Calculated properties

Task: estimate the optB86b-vdW on r²SCAN geometries result for Be on Si's site in IrSi (Pnma) (rich limits set by the pure elements or spontaneous vacancies, ignoring other compounds) (remark: not checked against measurements).
Answer: defect formation energy of dissolved Be, Ir-rich chemical potentials, bulk Be reference -0.15 eV and defect formation energy of dissolved Be, Si-rich chemical potentials, bulk Be reference 1.14 eV

Q: What does PBEsol on r²SCAN geometries give for the recoil ejection of Si(OH) from the surface of Si0.5Ge0.5(100) with OH bound to the Si and H bound to the Ge of every dimer, alternately on either side of the row (kick along the outward normal to the group Si(OH) as a whole, which has 2 Si-Ge and 1 Si-Si bonds to the surface and whose Si lies 2.13 Å below the highest atom, 1.22 nm² cell at 0 K) (remark: not checked against measurements)?
A: The ΔE for removal of neutral Si(OH) to infinity (all atoms frozen) is 5.89 eV.

Q: What does TASK give for an As vacancy in the interfacial region between Al2O3 and the Ga-terminated GaAs(001) substrate (1.7 Å into the GaAs from interface 1, the upper cation-terminated (001) face of GaAs against Al2O3, at a site bonded to 4 Ga) (remark: one site in one model; shallow levels aren't counted; the defect moves or rebonds away from this site; includes a wider rearrangement of the stack; a lower state of another sort isn't counted)?
A: The thermodynamically stable charge state for E_F at the GaAs valence band maximum is 1 e and the most stable defect charge when the Fermi energy is at the bottom of the GaAs conduction band is -3 e.

Q: What does PBEsol (partly with r²SCAN force constants) + T-matrix and Boltzmann transport give for a substitutional Zn impurity at the Si site (ZnSi) in beta-silicon nitride (neutral, 2 unpaired electrons, averaged over directions) (remark: the same calculation in r2SCAN missed its lab check; leaves out scattering by the defect's spin or reorientation; may not be converged in the phonon mesh; rough, as it's largely extrapolated to long waves; this method makes the pure crystal's conductivity far too high; the force constants are rough; sensitive to a small gap between the defect's levels)?
A: The phonon heat conductivity for 1 × 10²¹ defects per cubic centimeter at 300 K is 18.5 W/(m K).

Q: What does HSE06 on r²SCAN geometries give for a Ga atom (bonded to 4 O; 3.52 Å from the defect) at an O vacancy (charge 0; the missing O was bonded to 2 Ga and 1 Zn; nearest metals Ga at 0.9 Å, Ga at 2.0 Å, Zn at 2.2 Å, Zn at 2.9 Å and Ga at 3.2 Å) in a-InGaZnO (In:Ga:Zn = 2:3:1) (remark: such values missed their lab check; a learned potential made the glass; includes a lasting rearrangement of the glass)?
A: The NQCC C_Q for Ga-71 is 19.5 MHz.

Q: What does optB88-vdW//rev-vdW-DF2 give for NH2NH(ads) on C2H5-precovered Ru(0001) with a C2H5 areal density of 5.9 × 10^14 cm⁻² (1.02 nm² cell) (remark: the same calculation in rev-vdW-DF2 missed its lab check on clean surfaces)?
A: The ΔE_form (ref. NH3(g) and H2(g)) is 0.97 eV and the change in adsorption energy relative to the clean surface (positive = weaker binding) is 0.90 eV.

Q: What does PBEsol on HSE06 geometries give for vanadium (V, which isn't a vacancy) on Si's site in 3C-SiC (F-43m) (3C polytype, charge 0, spin 1/2, about D2d symmetry, nucleus: C with 4 Si at 1.88 to 1.89 Å, 4.76 Å from the atom with the most spin, mean of 8 alike) (remark: not a gapped ground state in this method)?
A: The A_iso(¹³C) is 4.24 MHz, the b(¹³C) (where A∥ = a + 2b) is 0.12 MHz and the net spin within the atom's Voronoi cell is 0.001 electrons.

Task: estimate the r²SCAN molecular dynamics result for the recoil ejection of SiH from the surface of initially bare Si(111), with adatoms and rest atoms (2×2), then modified (added H: 2.6 per nm²) (kick along the outward normal to the group SiH as a whole, which has 3 Si-Si bonds to the surface and whose Si lies 2.86 Å below the highest atom, 1.54 nm² cell at 0 K, one trajectory after a recoil of 8.937 eV).
Answer: maximum displacement magnitude among slab atoms when the SiH has just cleared the surface 0.48 Å

Q: What does G0W0@ωB97X-D3(BJ)//ωB97X-D3(BJ) give for gaseous SnMe3(NCO) (name: (isocyanato)trimethyltin) (remark: not checked against measurements)?
A: The E_B of occupied level 8 (numbered from the HOMO, degenerate levels grouped) is 17.7 eV, the E_B of occupied level 9 (numbered from the HOMO, degenerate levels grouped) is 22.4 eV, the E_B of occupied level 10 (numbered from the HOMO, degenerate levels grouped) is 22.9 eV, the E_B of occupied level 11 (numbered from the HOMO, degenerate levels grouped) is 27.9 eV and the E_B of occupied level 12 (numbered from the HOMO, degenerate levels grouped) is 32.8 eV.

Q: What does DD-r²SCAN give for the S–Li complex (S_O–Li_i) in alpha-quartz silica (P3221) (net spin 0 μB at charge +1 and 1 μB at charge 0) (remark: one charge is never the lowest (negative U); the pair isn't bound at some charges; from an extrapolated curve; such values missed their lab check)?
A: The relaxation energy in charge state 0, from the equilibrium geometry of charge state +1 is 3.72 eV.

Q: What does DD-PBE0 on HSE06 geometries give for the Ca–Si complex (CaAl–SiAl) in 2H-aluminum nitride (charge +1, spin 1/2, about C1 symmetry, nucleus: Al with 4 N at 1.86 to 1.94 Å, 1.94 Å from the atom with the most spin)?
A: The ²⁷Al quadrupolar coupling constant is 9.23 MHz and the net spin within the atom's Voronoi cell is -0.001 electrons.

Q: What does r²SCAN give for a Zn atom (bonded to 4 O; to 5 O without the defect; 2.38 Å from the defect) at an O vacancy with one H 3.5 Å away (charge -1; as H on metal; the missing O was bonded to 3 In and 1 Zn; the metals nearest to the vacant site are Zn at 1.5 Å, Zn at 1.7 Å, Zn at 1.8 Å, Zn at 2.4 Å and Zn at 3.2 Å) in amorphous InGaZnO4 (a-InGaZnO4) (remark: not checked against measurements; a learned potential made the glass; metals trap two of the electrons, and in HSE06 such forms are almost never as stable as charge +1; includes a lasting rearrangement of the glass; without the cell's charged background, about 0.2 eV higher per unit of positive charge; with the core hole its sign may differ)?
A: The initial-state Zn 1s core-level shift (CLS) from the mean Zn binding energy in the defect-free film is 0.20 eV and the initial-state contribution to the Zn 1s binding energy shift, referenced to the same atom with no defect present is 0.03 eV.